crystal; system; method; remark; result
hydroxylated hexagonal La2O3(0001), with 10.0 OH per nm²; reaction O-H* + LaCp3 → O-La(C5H5)2* + CpH (first ligand exchange), 1.20 nm² cell; HSE06-D3(BJ)//r2SCAN+rVV10; "r2SCAN+rVV10 missed its lab check on barriers; a barrierless path may exist; a higher saddle may lie on the way"; "forward reaction barrier from the adsorbed state 0.68 eV; apparent activation energy (TS relative to the separated reactants) -1.71 eV; reverse reaction barrier relative to the adsorbed product state 0.20 eV; effective energy barrier including the desorption step (largest climb from any state to any later state) 1.21 eV"
aqueous [MoOF(OH)₃(H₂O)]⁻/[MoF(OH)₅]²⁻ couple; -; ωB97M-V/C-PCM//B3LYP-D4 with no outer waters and a literature proton hydration energy; the same calculation in ωB97M-V/SMD missed its lab check; standard electrode potential relative to the standard hydrogen electrode (SHE) -1.36 V
Ni monomer at a close-packed step on V(110); -; r2SCAN+rVV10; "this method missed its lab check on barriers; the adatom is metastable, as it's lower once it enters or rearranges the surface"; "Ea for hopping on the upper terrace 0.338 eV; Ea for hopping along the step foot 0.360 eV; barrier for adatom descent by rolling over the step edge, from the upper-edge site 1.358 eV; Ehrlich–Schwöbel barrier via hopping (saddle-point energy at the step minus that on the terrace) 1.244 eV; push-out barrier for step descent, from the upper edge 0.305 eV; Ehrlich-Schwoebel (ES) barrier, exchange mechanism, as descent saddle minus terrace saddle 0.191 eV"
H₂O on Rh(111) with 2.5 Me-amd nm⁻² preadsorbed; 1.57 nm² cell, Me-amd: N,N'-dimethylacetamidinate; r2SCAN+rVV10//rev-vdW-DF2; "the same calculation in rev-vdW-DF2 missed its lab check on clean surfaces; the slab's lower magnetic state isn't used; the clean surface's cell may differ in width; it binds differently on the clean surface"; E_ads − E_ads(clean surface), positive if weaker 0.00 eV